Simulation summary

r²SCAN gives MgCd2Zn3S6 (Cm) a hole mass (harmonic mean over directions) of 0.508 m_e.

PBEsol gives CsRbHfBr4I2 (Cm, #8) (remark: doubtful) a hole mass (harmonic mean over directions) of 1.164 m_e.

HLE17 predicts that Al2SSe2 (Imm2, #44) has a hole mass (harmonic mean over directions) of 1.579 m_e.

r²SCAN predicts that GaAl3P3Sb (P3m1, #156) (remark: doubtful: the gap is so narrow that the bands may be inverted) has a hole mass (harmonic mean over directions) of 0.282 m_e.

r²SCAN predicts that Al2AsSb (Pmn2_1, #31) has a hole mass (harmonic mean over directions) of 0.262 m_e.

SOGGA11 gives NaLiCdSnTe4 (I-4, #82) a hole mass (harmonic mean over directions) of 0.627 m_e.

r²SCAN gives CsNaI2 (P4/nmm, #129) a hole mass (harmonic mean over directions) of 0.953 m_e.

SG4 predicts that InB4NP4 (R3m, #160) (remark: doubtful: the gap is so narrow that the bands may be inverted) has a hole mass (harmonic mean over directions) of 0.417 m_e.

TASK predicts that ZnWS4 (C2/c, #15) (remark: doubtful: the gap is so narrow that the bands may be inverted) has a hole mass (harmonic mean over directions) of 0.214 m_e.

LDA gives Be2Mg2OTe3 (P-4m2, #115) a hole mass (harmonic mean over directions) of 0.437 m_e.

PBEsol predicts that LaLu3O4F4 (Imm2, #44) (remark: doubtful) has a hole mass (harmonic mean over directions) of 3.246 m_e.

r²SCAN gives SrRuTeO6 (P312, #149) a hole mass (harmonic mean over directions) of 1.760 m_e and a largest spin moment on one atom of 1.300 μB.